AM05 predicts that Pt₈Ir₃Co in C2/m has a density of states within about 0.4 eV of the Fermi level of 1.375 states/eV per atom, a spin polarisation near the Fermi level of -11.90 % and a largest spin moment on one atom of 1.980 μB.

r2SCAN meta-GGA predicts that Hf₄GeC₃ in Pm-3m has a density of states within about 0.4 eV of the Fermi level of 0.140 states/eV per atom, a shear modulus (Hill average) of 145.7 GPa, a Young's modulus (Hill average) of 352.2 GPa, a highest zone-centre vibration of the computed cell of 453.3 cm⁻¹, an energy of mixing from HfC and HfGe in the Fm-3m structure of 403.3 meV/atom and a Poisson's ratio (Hill average) of 0.209.

r²SCAN+rVV10+SOC gives In₃Nb₂HfTi₆ in Cmmm (+2.4% biaxial strain in the (001) plane) a density of states within about 0.4 eV of the Fermi level of 1.117 states/eV per atom, an energy relative to the unstrained cell of 9.268 meV/atom and a mean in-plane stress, positive in tension of 3.465 GPa.

r2SCAN meta-GGA predicts that Pt₅Nb in P2/m has a density of states within about 0.4 eV of the Fermi level of 0.745 states/eV per atom.

GGA-PBEsol predicts that Pt₃Ir₆ZrHf₂ in C2/m has a density of states within about 0.4 eV of the Fermi level of 0.512 states/eV per atom.

MS-B86bl gives BaCa3ZnAg in Imm2 a density of states within about 0.4 eV of the Fermi level of 0.854 states/eV per atom.

PBEsol+SOC predicts that Ni₄CaO₈ in R-3m (-0.5% uniaxial strain along [0001]) has a density of states within about 0.4 eV of the Fermi level of 0.574 states/eV per atom, a largest spin moment on one atom of 1.302 μB and a largest orbital moment on one atom, in size of 0.099 μB.

MGGAC gives Au₂VNb₂ in Fmmm a density of states within about 0.4 eV of the Fermi level of 0.691 states/eV per atom.

HSEsol gives ordered Ba₀.₂₅Sr₀.₇₅NiSi in I4mm (+2.25% biaxial strain in the (100) plane, other dimensions held) a density of states within about 0.4 eV of the Fermi level of 0.526 states/eV per atom, an energy relative to the unstrained cell of 5.924 meV/atom and a mean in-plane stress, positive in tension of 1.558 GPa.

GGA-PBEsol predicts that ordered Ba₀.₅Sr₀.₅In₀.₇₅Ga₀.₂₅Al in I4mm has a density of states within about 0.4 eV of the Fermi level of 0.362 states/eV per atom, a shear modulus (Hill average) of 19.39 GPa, a Young's modulus (Hill average) of 48.71 GPa, a highest zone-centre vibration of the computed cell of 247.1 cm⁻¹, an energy of mixing from BaSrGa2Al2 and BaSrIn2Al2 in the P4mm structure of 7.603 meV/atom and a Poisson's ratio (Hill average) of 0.256.

DFT-LDA gives ordered Sc₃Al₀.₅Ga₀.₅Si₂ in C2/m (+0.8% biaxial strain in the (001) plane) a density of states within about 0.4 eV of the Fermi level of 0.586 states/eV per atom.

vdW-DF-cx gives La₃Y₂LuSb₃Bi₃ in Cm a density of states within about 0.4 eV of the Fermi level of 0.182 states/eV per atom.

r²SCAN+SOC gives Ta8AlGaGe2 in P422 a density of states within about 0.4 eV of the Fermi level of 0.522 states/eV per atom.

SCAN+rVV10 predicts that InHf₄ in Immm has a density of states within about 0.4 eV of the Fermi level of 0.908 states/eV per atom.

DFT-LDA gives Ba3Sc2O7 in I4/mmm a density of states within about 0.4 eV of the Fermi level of 0.909 states/eV per atom.

r²SCAN+SOC gives HfBaP₂ in C2/m a density of states within about 0.4 eV of the Fermi level of 0.149 states/eV per atom.